First-principles data

## CrMn2Sn (Fm-3m, No. 225)
PET-OMat-S (machine-learned potential) results
remark: without LO-TO splitting
highest zone-center phonon: 237 cm-1